Calculated properties

Task: estimate the DFT-HSE06 result for the F_O defect in a-In-Ga-Zn-O with a cation ratio of In:Ga:Zn = 1:2:1 (site mean) (remark: a learned potential made the glass; not checked against measurements; the sites that gave a value needn't be typical).
Answer: Fermi level, counted upwards from the conduction band minimum, at which the ion takes two electrons and parts into a neutral O vacancy and a distant ion (charge +1) 0.51 eV

Q: What does HSE06 (relaxed in HSE06) give for the F-for-O substitution in amorphous Ga-Zn oxide with 2 Ga to every 1 Zn (O site, first coordination shell in the undefected structure: 3 Ga at 1.85, 1.90, 1.90 Å) (remark: a learned potential made the glass; not checked against measurements; one site in one model)?
A: The Fermi level, counted upwards from the conduction band minimum, at which the ion takes two electrons and parts into a neutral O vacancy and a distant ion (charge +1) is -0.12 eV.

Task: estimate the HISS result for the F-for-O substitution in amorphous In-Zn oxide with 1 In to every 3 Zn (O site originally coordinated by three Zn at 1.93, 2.02 and 2.03 Å and one In at 2.11 Å) (remark: a learned potential made the glass; not checked against measurements; one site in one model).
Answer: Fermi level, counted upwards from the conduction band minimum, at which the ion takes two electrons and parts into a neutral O vacancy and a distant ion (charge +1) 0.41 eV

Task: estimate the DD-PBE0 result for F on O's site in amorphous InGaZnO4 of low density (5.53 g/cm³) (at an O site originally bonded to Ga at 1.83 Å, Zn at 1.98 Å, In at 2.16 Å, Zn at 2.49 Å) (remark: a learned potential made the glass; not checked against measurements; one site in one model).
Answer: Fermi level, counted upwards from the conduction band minimum, at which the ion takes two electrons and parts into a neutral O vacancy and a distant ion (charge +1) 0.15 eV

Task: estimate the HISS result for the F_O defect in a-In-Ga-Zn-O with a cation ratio of In:Ga:Zn = 5:1:6 (O site, original bond lengths Zn–O 1.97 Å, In–O 2.05 Å, In–O 2.12 Å, Zn–O 2.33 Å) (remark: a learned potential made the glass; not checked against measurements; one site in one model; includes a lasting rearrangement of the glass).
Answer: Fermi level, counted upwards from the conduction band minimum, at which the ion takes two electrons and parts into a neutral O vacancy and a distant ion (charge +1) -0.08 eV